Formula & Symmetry & Method & Calculated band gap in the semiconducting spin channel [eV] \\
\hline
SrCrPu2N4 & Cmcm & DFT-r2SCAN & 1.96 \\